Na₄SeSO₈ [F222, No. 22] by MACE-MPA-0 (machine-learned potential) => shear sound speed (polycrystalline) 2.686 km/s, Debye temperature from elastic wave velocities 369.2 K